First-principles data

We ran HSE12s on Ge2Sn [I-4m2] and found that its calculated E_gap is 0.0 eV.

We ran DFT-LDA on MgNi₃B [Pm-3m, #221] and found that its calculated E_gap is 0.0 eV.

We ran GW (G0W0@r2SCAN) on MgVI3Br [C2/m] and found that its calculated E_gap is 3.3 eV.

When Hf2TaNbC4 [Pmm2] is calculated with WC, the calculated E_gap is 0.0 eV.

We ran GW (G0W0@r2SCAN) on K2SF4Cl2 [I4/m] and found that its calculated E_gap is 4.5 eV.

We ran r²SCAN on LuScIn₄S₈ [C2/m, #12] ((010) biaxial strain, ε = -2%) and found that its calculated E_gap is 0.0 eV.

We ran SCAN0 on Rb2CsIrCl6 [I4/m] and found that its calculated E_gap is 4.9 eV.

When Lu₂SbTe [R3m, #160] (at the lattice parameters of Y₂SbTe) is calculated with optB88-vdW, the calculated E_gap is 0.0 eV.

When YAgSSe [Cmm2] (+0.75% uniaxial strain along [010]) is calculated with r2SCANh, the calculated E_gap is 1.9 eV.

When AgCu2PS4 [Pmn21] is calculated with GLLB-SC, the calculated E_gap is 2.5 eV.

We ran HSE on Sr2Ni2Ru2Si3Ge [C2] (+1.5% biaxial strain in the (001) plane, other dimensions held) and found that its calculated E_gap is 0.0 eV.

We ran PBEsol+U on RbKZnO₂ [I4mm, #107] and found that its calculated E_gap is 1.9 eV.